Formula, Space group, Method, Calculated E_gap [eV]
ZnBeSiO₄, "I2₁2₁2₁, No. 24", HSE06, 6.00
BiAuSc2O6, Cm, r²SCAN+rVV10, 1.60
RbCr₃O₈, "P3̄, No. 147", HSE06, 2.94
NaMgIrH₆, "P4/nmm, No. 129", HSE06, 4.84